At the LDA level, orthorhombic TeSe(010) surface (space group P2₁2₁2₁) (d_slab = 9.9 Å) (remark: doubtful: it includes the strain energy of another functional's geometry) shows a surface energy of 0.28 J/m2.
At the WC level, the (110) surface of PtNiSb4 (space group P2/m) (9.5 Å film) (remark: doubtful: it includes the strain energy of another functional's geometry) shows a surface energy of 0.83 J/m2.
At the HSE06 level, the (111) surface of WMo (space group Fd-3m) (7.3 Å film) (remark: doubtful: it includes the strain energy of another functional's geometry) shows a surface energy of 4.00 J/m2.
According to r2SCAN+SOC, tetragonal intermetallic MgSc₅Ir₄(110) surface (space group P4/mmm) (d_slab = 8.9 Å) (remark: doubtful: it includes the strain energy of another functional's geometry) has a surface energy of 1.71 J/m2.